Simulation summary

Task: estimate the r²SCAN result for Nb3Ge2 (space group P4/mbm).
Answer: average Nb Bader charge 0.77 e and average Ge Bader charge -1.15 e

Task: estimate the r²SCAN result for tetragonal HfPt12Sn3 (space group P4/mmm).
Answer: average Hf Bader charge 2.02 e, average Pt Bader charge -0.47 e and average Sn Bader charge 1.23 e